Calculated properties

Crystal & System & Theory & Remark & Result \\
\hline
SiF$_3$-OB(OH)$_2$ + HF$_2$⁻ reaction in water (Si–O cleavage, borosilicate glass cluster model) & 3 additional explicit H₂O, etchant at 1 mol L⁻¹, associative reaction path & PBE0-D3(BJ)/SMD//B3LYP-D4 & this method missed its lab check; the change with temperature is unreliable & per-bond log10 TST rate (rate in s⁻¹) for 1 M etchant at T = 80 °C 8.5 \\
H$_3$PO$_4$-induced Si-Br cleavage in Si(SiH$_3$)$_3$-Br (halogen-etched Si cluster model, aqueous) & 3 additional explicit H₂O, etchant at 1 mol L⁻¹, associative reaction path & LC-ωPBE-D3(BJ)/SMD//B3LYP-D4 & this method missed its lab check; the change with temperature is unreliable; rough, as its top isn't a saddle & per-bond log10 TST rate (rate in s⁻¹) for 1 M etchant at T = 80 °C 3.4; per-bond log10 TST rate (rate in s⁻¹) for 1 M etchant at T = 160 °C 3.4 \\
H$_3$O⁺-assisted cleavage of the Si–N bond by HF in water for the Si(OH)$_3$-NHCH$_3$ cluster model of SiCN & associative reaction path, 1 M etchant as a preformed complex, 3 added explicit waters & PBE0-D3(BJ)/SMD//B3LYP-D4 & this method missed its lab check; the change with temperature is unreliable; ωB97M-V's Si-N barriers are far below those from measured etch rates & log10 of the Eyring rate constant per bond (s⁻¹) at 80 °C and 1 M preassociated etchant 7.2 \\
the aqueous cleavage of the Ge-O bond of Ge(OH)3-OGe(OH)3 (a cluster model of GeO2) by H2PO4⁻ & 3 further explicit waters, etchant at 1 mol/L, associative path & r²SCAN-D4/SMD//B3LYP-D4 & this method missed its lab check; the change with temperature is unreliable & per-bond log10 TST rate (rate in s⁻¹) for 1 M etchant at T = 80 °C 7.8; per-bond log10 TST rate (rate in s⁻¹) for 1 M etchant at T = 160 °C 8.2 \\
the aqueous cleavage of the Ge-Ge bond of GeH2(GeH3)-GeH3 (a cluster model of germanium) by NH2O⁻ & 3 further explicit waters, etchant at 1 mol/L, direct path with no adduct & PBE0-D3(BJ)/SMD//B3LYP-D4 & this method missed its lab check; the change with temperature is unreliable; ωB97M-V's barriers for Ge and SiGe are far above those from measured etch rates & per-bond log10 TST rate (rate in s⁻¹) for 1 M etchant at T = 80 °C -6.5 \\
aqueous-phase Ge-H cleavage reaction between HF and the Ge(SiH$_3$)$_3$-H cluster representing SiGe & 3 extra explicit H2O, [etchant] = 1 M, direct route, no adduct & PBE0-D3(BJ)/SMD//B3LYP-D4 & this method missed its lab check; the change with temperature is unreliable; ωB97M-V's barriers for Ge and SiGe are far above those from measured etch rates & per-bond log10 TST rate (rate in s⁻¹) for 1 M etchant at T = 80 °C -10.0 \\
the aqueous oxidation of the Ge-Ge bond of Ge(GeH3)3-GeH3 (a cluster model of germanium) by HO2⁻ & 3 further explicit waters, etchant at 1 mol/L, multistep oxidation & r²SCAN-D4/SMD//B3LYP-D4 & this method missed its lab check; the change with temperature is unreliable; ωB97M-V's barriers for Ge and SiGe are far above those from measured etch rates & per-bond log10 TST rate (rate in s⁻¹) for 1 M etchant at T = 80 °C -0.2 \\
the aqueous cleavage of the In-O bond of In(OH)2(H2O)-OIn(OH)2(H2O) (a cluster model of In2O3) by H3PO4 & 3 further explicit waters, etchant at 1 mol/L, a path on which the metal first binds the new group & LC-ωPBE-D3(BJ)/SMD//B3LYP-D4 & this method missed its lab check; the change with temperature is unreliable; the metal has fewer neighbors than in many solids, so may react far more easily than its film; the metal may hold too few waters; ωB97M-V's barriers on metals are below measured ones; forms with a further bridge, which can be much lower, were left out & per-bond log10 TST rate (rate in s⁻¹) for 1 M etchant at T = 80 °C 8.2; per-bond log10 TST rate (rate in s⁻¹) for 1 M etchant at T = 160 °C 9.0 \\
the aqueous cleavage of the Al-Sb bond of Al(OH)2(H2O)-SbH2 (a cluster model of AlSb) by water & 3 further explicit waters, in pure water, hydrolysis & ωB97M-V/C-PCM//B3LYP-D4 & this method missed its lab check; the change with temperature is unreliable; the metal has fewer neighbors than in many solids, so may react far more easily than its film; the metal may hold too few waters; ωB97M-V's barriers on metals are below measured ones & log10 of the Eyring rate constant per bond (s⁻¹) in pure water at 80 °C 8.8; log10 of the Eyring rate constant per bond (s⁻¹) in pure water at 160 °C 9.3 \\
the aqueous cleavage of the Si-Si bond of Si(SiH3)(CH3)(OH)-SiH3 (a cluster model of silicon with carbon) by HF2⁻ & 3 further explicit waters, etchant at 1 mol/L, associative path & DLPNO-CCSD(T)/CBS//B3LYP-D4 plus ωB97M-V/SMD solvation & this method missed its lab check; the change with temperature is unreliable & per-bond log10 TST rate (rate in s⁻¹) for 1 M etchant at T = 80 °C 0.4 \\
aqueous Si-N bond scission in Si(OH)3-NHSi(OH)3 (a cluster representing silicon nitride) by HF in the presence of H3O⁺ & 3 extra explicit H2O, [preassociated etchant] = 1 M, associative mechanism & PBE0-D3(BJ)/SMD//B3LYP-D4 & this method missed its lab check; the change with temperature is unreliable; ωB97M-V's Si-N barriers are far below those from measured etch rates & log10 of the Eyring rate constant per bond (s⁻¹) at 80 °C and 1 M preassociated etchant 7.8 \\
aqueous hydrolysis of the silicon model compound SiH$_2$(OH)-SiH(SiH$_3$)$_2$ at the Si-Si bond & model with 3 extra explicit waters, reacting directly in pure water without forming an adduct & PBE0-D3(BJ)/SMD//B3LYP-D4 & this method missed its lab check; the change with temperature is unreliable & log10 of the Eyring rate constant per bond (s⁻¹) in pure water at 80 °C -0.2; log10 of the Eyring rate constant per bond (s⁻¹) in pure water at 160 °C 0.6 \\
the aqueous cleavage of the Si-N bond of SiH(OH)2-NHSiH3 (a cluster model of silicon nitride) by HF & 3 further explicit waters, etchant at 1 mol/L, associative path & PBE0-D3(BJ)/SMD//B3LYP-D4 & this method missed its lab check; the change with temperature is unreliable; ωB97M-V's Si-N barriers are far below those from measured etch rates & per-bond log10 TST rate (rate in s⁻¹) for 1 M etchant at T = 80 °C 3.5 \\
the aqueous cleavage of the Si-Si bond of Si(SiH3)(OH)2-SiH3 (a cluster model of silicon) by NH2O⁻ & 3 further explicit waters, etchant at 1 mol/L, associative path & ωB97M-V/C-PCM//B3LYP-D4 & this method missed its lab check; the change with temperature is unreliable & per-bond log10 TST rate (rate in s⁻¹) for 1 M etchant at T = 80 °C 6.9 \\
aqueous cleavage of the Ge-N bond of Ge(OH)3-NHGeH3 (a cluster model of germanium oxynitride) by HF2⁻ & 3 additional explicit H₂O, etchant at 1 mol L⁻¹, associative reaction path & PBE0-D3(BJ)/SMD//B3LYP-D4 & this method missed its lab check; the change with temperature is unreliable & per-bond log10 TST rate (rate in s⁻¹) for 1 M etchant at T = 80 °C 7.0 \\
aqueous cleavage of the Si-N bond of Si(NH2)3-NH2 (a cluster model of silicon nitride) by NH2OH (by its O) & 3 additional explicit H₂O, etchant at 1 mol L⁻¹, associative reaction path & PBE0-D3(BJ)/SMD//B3LYP-D4 & this method missed its lab check; the change with temperature is unreliable; ωB97M-V's Si-N barriers are far below those from measured etch rates & per-bond log10 TST rate (rate in s⁻¹) for 1 M etchant at T = 80 °C 2.5 \\
aqueous etch step in which OH⁻ breaks the Si-O bond of the Si(CH$_3$)$_3$-OSi(OH)$_3$ cluster (a model for a silylated oxide or low-k layer) & 3 additional explicit H₂O, etchant at 1 mol L⁻¹, associative reaction path & ωB97M-V/C-PCM//B3LYP-D4 & this method missed its lab check; the change with temperature is unreliable & per-bond log10 TST rate (rate in s⁻¹) for 1 M etchant at T = 80 °C 0.9 \\
aqueous cleavage of the Si-O bond of Si(C3H7)(OH)2-OSiH3 (a cluster model of a low-k film or a silane's monolayer) by OH⁻ & 3 additional explicit H₂O, etchant at 1 mol L⁻¹, associative reaction path & ωB97M-V/C-PCM//B3LYP-D4 & this method missed its lab check; the change with temperature is unreliable & per-bond log10 TST rate (rate in s⁻¹) for 1 M etchant at T = 80 °C 4.7 \\
aqueous cleavage of the Ge-H bond of GeH(GeH3)2-H (a cluster model of germanium) by water (helped by HF) & 3 extra explicit H2O, [etchant] = 1 M, direct route, no adduct & LC-ωPBE-D3(BJ)/SMD//B3LYP-D4 & this method missed its lab check; the change with temperature is unreliable; ωB97M-V's barriers for Ge and SiGe are far above those from measured etch rates & per-bond log10 TST rate (rate in s⁻¹) for 1 M etchant at T = 80 °C -11.7 \\
aqueous cleavage of the In-O bond of In(OH)2(H2O)-OGa(OH)2(H2O) (a cluster model of an oxide of In, Ga, Zn or Sn, such as IGZO or ITO) by F⁻ & 3 added explicit waters, c(etchant) = 1 mol/L, via initial addition of the new group to the metal & r²SCAN-D4/SMD//B3LYP-D4 & this method missed its lab check; the change with temperature is unreliable; the metal has fewer neighbors than in many solids, so may react far more easily than its film; the metal may hold too few waters; ωB97M-V's barriers on metals are below measured ones; forms with a further bridge, which can be much lower, were left out & per-bond log10 TST rate (rate in s⁻¹) for 1 M etchant at T = 80 °C 8.6 \\
the aqueous cleavage of the Si-O bond of Si(OSiH3)2F-OSiH3 (a cluster model of SiO2) by F⁻ with NH4⁺ & 3 further explicit waters, etchant at 1 mol/L, its parts already together, associative path & PBE0-D3(BJ)/SMD//B3LYP-D4 & this method missed its lab check; the change with temperature is unreliable & log10 of the Eyring rate constant per bond (s⁻¹) at 80 °C and 1 M preassociated etchant -0.5 \\
aqueous Ge-O scission with HF as the etching species (GeF$_3$-OGe(OH)$_3$ cluster for GeO$_2$) & 3 additional explicit H₂O, etchant at 1 mol L⁻¹, associative reaction path & LC-ωPBE-D3(BJ)/SMD//B3LYP-D4 & this method missed its lab check; the change with temperature is unreliable & per-bond log10 TST rate (rate in s⁻¹) for 1 M etchant at T = 80 °C 8.1 \\
aqueous cleavage of the Si-O bond of Si(OH)3-OCH3 (a cluster model of deposited SiO2) by HF with H3O⁺ & associative reaction path, 1 M etchant as a preformed complex, 3 added explicit waters & LC-ωPBE-D3(BJ)/SMD//B3LYP-D4 & this method missed its lab check; the change with temperature is unreliable & log10 of the Eyring rate constant per bond (s⁻¹) at 80 °C and 1 M preassociated etchant 2.3 \\
hydrolysis of the Si–O bond in the SiO$_2$ cluster model Si(OH)$_2$F-OSiH$_3$ by H2O in aqueous solution & microsolvated by 3 additional waters, in pure water, associative channel & r²SCAN-D4/SMD//B3LYP-D4 & this method missed its lab check; the change with temperature is unreliable & log10 of the Eyring rate constant per bond (s⁻¹) in pure water at 80 °C 4.2; log10 of the Eyring rate constant per bond (s⁻¹) in pure water at 160 °C 4.2 \\